According to RPBE, As$_3$Sn$_4$ (R$\bar{3}$m, no. 166) (remark: the same as without the splitting, since it is a metal in RPBE) has a highest Γ phonon frequency (with NAC) of 159 cm⁻¹.